Simulation summary

With HSE06 hybrid DFT, we obtain for an N atom (bonded to 3 Si at 1.69 to 1.85 Å; 3.3 Å from the defect's centre; 2.0 Å into the amorphous Si3N4 from the interface) at interstitial H (charge -1; 1.1 Å into the amorphous Si3N4 from the interface) in a stack of Si3N4 on Si(001) (remark: one small model of the interface) a N IAO charge (ground state) of -1.12 e.

With HSE06 hybrid DFT, we obtain for an N atom (bonded to 2 Si at 1.64 to 1.66 Å with an angle of 117°; 2.7 Å from the defect's centre; 3.5 Å into the amorphous Si3N4 from the interface at the Ga face (0001) of GaN) at an N vacancy (charge +1; 5.1 Å into the amorphous Si3N4 from the interface at the Ga face (0001) of GaN) in a stack of Si3N4 on the polar planes of GaN (remark: one small model of the interface; includes a wider rearrangement of the stack; atoms move off their sites) a N IAO charge (ground state) of -1.18 e.

With HSE06 hybrid DFT, we obtain for an N atom (bonded to 3 Si at 1.69 to 1.97 Å; 2.0 Å from the defect's centre; 0.6 Å into the amorphous Si3N4 from the interface) at a Si dangling bond (backed by three N) (charge -1; 2.5 Å into the amorphous Si3N4 from the interface) in a stack of model structure 2 for Si3N4 capped with SiO2 (remark: one small model of the interface) a N IAO charge (ground state) of -1.12 e.